Computed values

bare (110) face of tungsten, reaction HfI4 → HfI3* + I* at a full inhibitor layer of butanethiol (bound by BuSH → C4H9S* + ½ H2; 6.1 per nm²), less one molecule per cell,, in-plane cell area 1.48 nm², pressure of the gas 10 Pa
functional: transition-state theory on rev-vdW-DF2//r2SCAN+rVV10
remark: not checked against measurements; from a constrained structure, not a true saddle; the inhibitors move aside, over an unknown barrier; the reference layer relaxed to a lower form; the top may be a constrained point on the way into the layer; with estimated vibrations
Arrhenius activation energy for reaction from the adsorbed state (250 °C): 2.20 eV
log10[k(250 °C)/s⁻¹] for the adsorbed precursor state reacting: -8.7
log10(k_rev/s⁻¹) at 250 °C: 1.0
log10 of the one-way (forward) rate per site in s⁻¹ at 250 °C, with no reverse reaction: -18.8

model of the native oxide film on cobalt, wurtzite CoO(0001) with bridging OH at a surface density of 5.7 nm⁻², reaction Si(nPr)(OMe)3 → Si(nPr)(OMe)2* + OMe* (Si(nPr)(OMe)3 = trimethoxy(propyl)silane), in-plane cell area 1.40 nm²
functional: r2SCAN+rVV10
remark: this method missed its lab check on barriers; a higher saddle may lie on the way; a lower path may exist
transition-state energy relative to the separated reactants: -0.86 eV

amorphous HfO2 surface with 6.7 OH groups per nm² after chemisorption of Mo(CO)6 as Mo(CO)5* with elimination of CO, reaction Mo(CO)5* + H2 → Mo(CO)4(H2)* + CO, in-plane cell area 1.19 nm²
functional: ωB97M-V//r2SCAN+rVV10
remark: not checked against measurements; one patch of a glass that a learned potential made; the ligand could probably leave far faster unaided
activation energy from the adsorbed state: 1.00 eV
transition-state energy relative to the separated reactants: 0.87 eV

amorphous SiO2 surface bearing 4.1 OH groups per nm², H2 adsorbed on a full inhibitor layer of butyltrihydroxysilane (bound by Si(nBu)(OH)3 + H* → SiC4H11O2* + H2O; 2.8 per nm²), in-plane cell area 1.45 nm²
functional: HSE06-D3(BJ)//r2SCAN+rVV10
remark: r2SCAN+rVV10 missed its lab check on layers' densities and losses; one patch of a glass that a learned potential made; the slab has a lower form
ΔE_ads for the molecularly adsorbed state (negative = stable): -0.10 eV